Computed values

| compound | symmetry | case | theory | remark | result | measured |
|---|---|---|---|---|---|---|
| CsFe2S3 | C2/m | neutral Fe monovacancy, vs. pure elements, 24 atoms/cell | DFT-PBEsol | - | formation energy 2.4 eV | - |
| HfMg2Sc3 | P4/mmm | neutral interstitial Sc, vs. pure elements, 24 atoms/cell | DFT-PBEsol | doubtful | formation energy 3.1 eV | - |
| InPd2Y2 | P4/mbm | (100) face, 11.5 Å thick layer | DFT-PBEsol | - | surface energy 1.5 J/m² | - |
| Hg2S2SeZn | Cm | Sb atom occupying a S lattice site (site 4 of 4), 1 in every 12 substituted | DFT-HSE06 | - | calculated widest gap near the Fermi level 0.587 eV | - |
| alpha-ThSi2-type lanthanum digermanide | I41/amd | Al atom occupying a Ge lattice site, 1 in every 20 substituted | DFT-HSE06 | - | substitution energy -0.1 eV | - |
| distrontium cuprate | Immm | - | N12 | - | density of states within about 0.4 eV of the Fermi level 0.135 states/eV per atom | - |
| LuNbO8Si2 | I-4 | - | DFT-HSE06 | - | calculated widest gap near the Fermi level 4.263 eV; calculated gap between filled and empty levels 4.263 eV | - |
| O4TaTi | P2/c | (010) face, 5.6 Å thick layer | r2SCAN+D3(BJ)-ATM | - | largest spin moment on one atom 0.699 μB | - |
| Cu5Ge | C2/m | (100) face, 11.4 Å thick layer | DFT-r2SCAN | - | work function 4.2 eV | - |
| ordered NiGa0.8Al0.2 | P4/mmm | (101) face, 8.5 Å thick layer | vdW-DF2 | - | calculated band gap 0.0 eV | - |
| As3Ga3InSb | P3m1 | Al atom occupying a Ga lattice site (next to 1 As and 3 Sb), 1 in every 12 substituted | DFT-r2SCAN | - | substitution energy -0.1 eV | - |
| K2AgNiBr6 | R-3 | (10-10) surface, 4.2 Å film | DFT (LDA) | - | net magnetic moment 0.3 μB per atom | - |
| IrIn6 | P4/mmm | Cu substituting for Ir, 1 in 4 | DFT-r2SCAN | doubtful | substitution energy 0.7 eV | - |
| USi3 | Pm-3m | - | DFT-r2SCAN | - | lattice constant a 4.008 Å | a = 4.035 Å (Cu3Au type) |
| Al4As4In3Sb3 | P1 | neutral Sb antisite on the In site (next to 4 Sb), vs. pure elements, 42 atoms/cell | DFT (LDA) | doubtful: it includes the strain energy of another functional's geometry | formation energy 1.4 eV | - |
| ZrS2 | R-3m | sheet, 1 layer | rVV10 | - | electron affinity 5.4 eV | - |
| Cd5S2Se2Te | P1 | neutral Te antisite on the Se site (site 2 of 2), simulation box of 30 atoms | DFT-r2SCAN | - | calculated widest gap near the Fermi level 0.885 eV; calculated gap between filled and empty levels 0.885 eV | - |
| CoCrV2 | P4/mmm | - | DFT-PBEsol | - | density of states within about 0.4 eV of the Fermi level 1.014 states/eV per atom; spin polarisation near the Fermi level 16.40 %; largest spin moment on one atom 0.750 μB | - |
| Cr3Hf2N7Ti2 | R3m | As atom occupying a N lattice site (site 6 of 7), x_As = 4.76% | DFT-r2SCAN | doubtful | density of states within about 0.4 eV of the Fermi level 0.314 states/eV per atom; spin polarisation near the Fermi level -19.25 %; net spin moment of the cell 19.21 μB; largest spin moment on one atom 2.532 μB | - |
| Al6Cu2NiPt | P3m1 | Ga atom occupying an Al lattice site (site 6 of 6), 1 in every 24 substituted | DFT-r2SCAN | doubtful | density of states within about 0.4 eV of the Fermi level 0.184 states/eV per atom | - |
| CoMnV6 | P4/mmm | Ga atom occupying a Co lattice site, 1 in every 4 substituted | DFT-PBEsol | - | substitution energy 0.5 eV | - |
| Pd6CuGa | P4/mmm | neutral Cu vacancy, 32-atom cell | r2SCAN+D3(BJ)-ATM | - | density of states within about 0.4 eV of the Fermi level 0.873 states/eV per atom | - |
| AlLuO6Y2 | R-3 | neutral O monovacancy, simulation box of 30 atoms | ωB97X | - | calculated gap between filled and empty levels 6.605 eV | - |
| ordered W0.4Mo0.6Se2 | - | Ta atom occupying a Mo lattice site (site 3 of 3) in a sheet, x_Ta = 16.7% | DFT-r2SCAN | - | height between the outermost atoms 3.356 Å; mean distance from the doped site to its 6 nearest neighbours 2.570 Å; change in area per atom 0.901 % | - |